Computed values

Task: estimate the r2SCAN result for the (110) Ho3GaO6 surface (Cmc21, No. 36) (outermost layer O, subsurface Ho, from the bulk band edges) (remark: 4f levels left out).
Answer: VBM depth below vacuum 5.7 eV

Q: What does r2SCAN give for a neutral Si vacancy in Ni2Zn3Si (Fd-3m) (Si-rich)?
A: The unrelaxed formation energy E_f is 2.01 eV and the total moment difference (final − initial) is 0.0 μ_B.